DD-r2SCANH with spin-orbit coupling predicts that Sb4Se3S3 (space group P21/m, #11) has a smallest vertical gap relative to the band gap Eg, both from DD-r2SCANH of 0.11 eV. r²SCAN gives YPt5(11-21) (space group P6/mmm, #191) a surface energy of 1.6 J/m². r²SCAN gives ScIn2 (space group Cmmm, #65) a bulk elastic modulus of 68 GPa. r²SCAN predicts that the (201) surface of Ta4CoBe (space group P4/mcc) (no spin) has a WF of 4.1 eV. r²SCAN predicts that InSe3 (space group P1) has a total magnetic moment per atom of 0.0 Bohr magnetons per atom. r²SCAN gives Fe3B2 (space group P4/mbm, #127) a ΔHf of -0.3 eV atom⁻¹. r²SCAN predicts that the (010) surface of Cu2HgSiSe4 (space group Pmn21) has a surface energy of 0.2 J/m². RPA on RPBE's orbitals, for r2SCAN's lowest face gives WNi3 (space group Pmmn, #59) a surface energy γ (RPA) of 2.73 J/m². r2SCAN+rVV10 gives the (110) surface of Ag2HgSiSeS3 (space group Cm) a surface energy of 0.4 J/m². the study of a defect in DD-RSH-CAM (with r2SCAN's lattice and size correction) gives nickel replacing indium (Ni_In) in brownmillerite-type Sr2In2O5 a DD-RSH-CAM acceptor transition level of the defect relative to the valence band maximum of 0.98 eV and a DD-RSH-CAM depth of the defect's deepest level from the nearer band edge of 0.98 eV. r2SCAN+rVV10 gives TeSe6Cl2 (space group C2/c, #15) a total magnetic moment per atom of 0.0 Bohr magnetons per atom. r²SCAN gives Fe8PdGa7Te8O48 (space group C2, #5) (remark: the magnetic order is undecided) a total magnetic moment per atom of 0.0 Bohr magnetons per atom. r²SCAN predicts that ZrAuIn (space group F-43m) has a ΔHf of -0.1 eV atom⁻¹. r²SCAN gives Gd2Tl(11-20) (space group P63/mmc, #194) a WF of 3.4 eV. r2SCAN+rVV10 predicts that (H3O)4HfRuF12 (space group P-1, #2) has a modulus of rigidity (G) of 10 GPa and a Young's modulus of elasticity of 24 GPa. HSE predicts that Sb4Te3Se3 (space group Cm, #8) has a calculated direct gap Eg^dir of 0.21 eV.